At the GGA-PBEsol level, CdHgZnSe₃ (Cm, No. 8) (remark: doubtful: the gap is so narrow that the bands may be crossed or inverted) shows a theoretical smallest direct gap of 0.085 eV.